Calculated properties

The band of the O-H stretch of OH bonded to Si (one mode per cell) at the reacting site after the step O-H* + SiMe3(OMe) → O-SiMe2(OMe)* + CH4 on α-cristobalite SiO₂(101) surface with 4.9 single silanol groups per nm² (1.6 nm² per periodic cell) was studied in r²SCAN+rVV10 (remark: the product may have lower forms), where its mean length of the stretching bonds equals 0.963 Å and its Cartesian force constant between the bond's two atoms (along the bond) equals 49.4 eV/Å². the H₂O₂-induced oxidation in water of the Si–Ge linkage in a Si(OH)₂F–GeH₃ cluster representing SiGe (3 additional explicit water molecules, 1 M etchant, stepwise oxidation) was studied in LC-ωPBE-D3(BJ)/SMD//B3LYP-D4 (remark: this method missed its lab check; the change with temperature is unreliable; ωB97M-V's barriers for Ge and SiGe are far above those from measured etch rates), where its log10 of the Eyring rate per bond in s⁻¹ (80 °C, 1 mol/L of etchant) equals -4.4. Within LAK ΔSCF on r²SCAN geometries, an O atom (of a hydroxyl; neighbours Ga at 1.97 Å (which has 5 O), In at 2.22 Å (6 O), In at 2.47 Å (6 O); H at 0.975 Å; 0.97 Å from the defect) at interstitial H (charge +1; as a hydroxyl; nearest metals Ga at 2.4 Å, In at 2.6 Å, Ga at 2.7 Å, Ga at 2.7 Å and In at 3.2 Å) in a-InGaZnO (In:Ga:Zn = 3:2:1) (remark: a learned potential made the glass; without the cell's charged background, about 0.2 eV higher per unit of positive charge) is found to have a core-level O 1s binding-energy shift (relative to its element's mean in the defect-free film) of 1.65 eV. Ag migration by the vacancy mechanism in ScAl (space group Pm-3m) (on Sc's site, paired with a vacancy of Sc, rich limits set by the pure elements or spontaneous vacancies, ignoring other compounds) was studied in optB86b-vdW on r²SCAN geometries (remark: the same calculation in r2SCAN missed its lab check; the whole cell distorts, so it may depend on the cell's size; an upper bound; diffusion in real samples may be far faster), where its activation energy of diffusion with equilibrium vacancies (Sc-rich) equals 2.60 eV and its activation energy of diffusion with equilibrium vacancies (Al-rich) equals 1.64 eV. Within r2SCAN meta-GGA, Ga on Al's site next to Hf on Al's site in α-Al2O3 (space group R-3c) (charge -1, atom: Hf with 6 O at 2.03 to 2.17 Å and 1 Ga at 2.52 Å, part of the defect) is found to have a Bader charge of Hf (ground state) of 2.34 e. Within r²SCAN on HSE06 geometries, an indium vacancy defect paired with molybdenum on the indium site in bixbyite indium oxide (space group Ia3̄, no. 206) (charge +1, spin 1/2, on the In site with 6 O at a mean 2.18 Å and the In site with 6 O at a mean 2.19 Å, about C1 symmetry, nucleus: In with 6 O at 2.15 to 2.20 Å, 4.51 Å from the atom with the most spin) (remark: this charge is never the stable one; the isotropic part lacks core polarization) is found to have an isotropic ¹¹⁵In hyperfine coupling a of -33.3 MHz and an axial ¹¹⁵In hyperfine coupling b (A∥ = a + 2b) of 1.45 MHz. Within r²SCAN+rVV10, a gain peak (mostly the N-H stretch of hydrogen-bonded NH bonded to two Si; the higher in wavenumber of 2 such) in the infrared difference spectrum (after less before, reacting groups only, field normal to the surface, 20 cm-1 line width) of the step N-H* + SiHCl3 → N-SiHCl2* + HCl on β-Si3N4(0001) with 6.0 NH2 and 6.0 NH per nm² (1.5 nm² cell) (remark: not checked against measurements; the product may have lower forms) is found to have an infrared intensity gained (per cell, as that of one line of the same height) of 19 km/mol. Within TASK on r²SCAN geometries, AlP (F-43m) with Sn on 1.56% of the Al sites (3.8×10²⁰ cm⁻³) (periodic array of neutral dopants, at the undoped r2SCAN lattice, no spin-orbit coupling) (remark: the same calculation in HSE06 missed its lab check) is found to have an optical effective mass (undoped host with as many electrons in rigid bands) of 0.374 m_e and a unscreened plasma energy (undoped host with as many electrons in rigid bands) of 1.18 eV.